Computed values

Within PBE, V_{Cs}⁰ (12-fold site) in Cl3 Cs2 F3 Tl2 (R3m) (30-atom simulation cell) (remark: doubtful: the moment doesn't fit the electron count, so bands are partly filled on this k-mesh) is found to have a net spin magnetic moment per cell of 0.556 μB and a largest atomic spin magnetic moment of 0.077 μB.

Within PBE+D3(BJ), a neutral Mo vacancy in MoNbS4 (P-6m2) (24-atom cell) is found to have a DOS within ~0.4 eV of EF of 0.713 states/eV per atom.

L12 PdAu3 (Pm-3m) was studied in PBE, where its a equals 4.100 Å.

In3Ga3As2P3Sb (Pm) was studied in PBE, where its D_calc equals 4.876 g cm⁻³, its mean nearest-neighbor separation equals 2.505 Å, its a equals 7.273 Å, its cell parameter along the b axis equals 4.204 Å, its length of lattice vector c equals 10.23 Å and its ∠(a, c) of the conventional cell equals 90.81 °.

A sheet of MoSSe (P3m1) (4 layers) was studied in SCAN (remark: doubtful), where its ionization potential (IP) equals 6.08 eV.

ordered In0.5Ga0.5N (Pmc21) was studied in MACE-MPA-0+D3(BJ) (machine-learned potential), where its enthalpy of formation equals -0.32 eV/atom.

CdAlInO4 (Imma) was studied in PBE, where its D_calc equals 6.005 g cm⁻³, its mean nearest-neighbor separation equals 2.026 Å, its a equals 6.095 Å, its cell parameter along the b axis equals 6.434 Å, its length of lattice vector c equals 8.976 Å and its In–neighbour distance averaged over the 6 closest atoms equals 2.190 Å.

A (100) film of TiGa3 (about 8 Å thick, with Al for the outermost Ga) was studied in PBEsol, where its mean nearest-neighbor separation equals 2.672 Å, its height difference Δz between the highest and lowest atoms equals 5.856 Å and its separation between a replacement atom and the closest atom in the rest of the thin film equals 2.692 Å.

Co1 Fe1 Ni1 (Imm2) was studied in PBEsol, where its mean atomic volume equals 10.7 Å³ per atom.

Ag1 Al6 Au1 (P4/mmm) was studied in PBE, where its DOS within ~0.4 eV of EF equals 0.408 states/eV per atom and its alloy formation enthalpy from the Pm-3m parent compounds Al3Ag and Al3Au equals 1.047 meV/atom.

V_{Si}⁰ (site 7 of 8) in ordered Hf0.125Ti0.875Si (Pm) (32-atom cell, μi = μi(pure element)) was studied in PBE (remark: doubtful: it includes the strain energy of another functional's geometry), where its defect formation enthalpy ΔHf equals 2.60 eV.

Within PBEsol, the (110) surface of Be2MnCo (Fm-3m) (5.6 Å film) is found to have a mean nearest-neighbor separation of 2.235 Å, a slab thickness between the outermost nuclei of 3.783 Å and a minimum interatomic distance of 2.207 Å.

Within PBEsol, an ordered Ga0.6Al0.4As0.8Sb0.2(010) slab (Imm2) (4.1 Å thick film) is found to have an ionization potential (IP) of 4.92 eV.

A neutral Se-on-S antisite (site 1 of 3) in Ga8Se5S3 (P3m1) (48-atom cell, from the pure elements) was studied in rVV10, where its defect formation enthalpy ΔHf equals 0.31 eV.

Within revTPSS, the (001) surface of rutile GeO2 (P42/mnm) (5.8 Å film) is found to have an ionization potential (IP) of 8.26 eV.

an ordered Sc0.5Al0.5N(11-20) slab (P3m1) (8.3 Å thick film) was studied in PBE, where its calculated band-gap energy equals 2.27 eV.

Within HSE06, PbSi5Ge6 (Cm) is found to have a calculated band-gap energy of 0.49 eV.

A (110) thin film of As1 B1 (approximately 14 Å thick, with N on the outermost As sites) was studied in PBEsol, where its mean nearest-neighbor separation equals 1.889 Å, its height difference Δz between the highest and lowest atoms equals 10.64 Å and its separation between a replacement atom and the closest atom in the rest of the thin film equals 1.514 Å.

Within PBE, N substituting for C (site 3 of 5) in SiC (P3m1) (1 in 20) (remark: doubtful) is found to have a net spin magnetic moment per cell of 0.125 μB and a largest atomic spin magnetic moment of 0.005 μB.

Within LDA, V_{Al}⁰ in Al1 Ga2 N3 (Imm2) (30-atom simulation cell) is found to have a net spin magnetic moment per cell of 3 μB and a largest atomic spin magnetic moment of 0.230 μB.

Within PBEsol, an ordered Ga0.5Al0.5P(11-20) slab (P3m1) (9.6 Å thick film) is found to have a mean nearest-neighbor separation of 2.331 Å, a slab thickness between the outermost nuclei of 8.057 Å and a minimum interatomic distance of 2.290 Å.

an ordered Sn0.2Ge0.8S0.2Te0.8(11-20) slab (R3m) (8.4 Å thick film) was studied in HSE06, where its calculated direct band gap equals 1.162 eV.

The (110) surface of rock-salt CsF (Fm-3m) (8.5 Å film) was studied in HSE06, where its electron affinity (EA) equals 0.83 eV.

Within PBEsol, a sheet of Al8Te4Se3S (remark: doubtful: the cell and its end members may not have kept one structure) is found to have a ΔE_mix vs. isostructural 2D Al2TeSe and 2D Al2TeS of -0.619 meV/atom.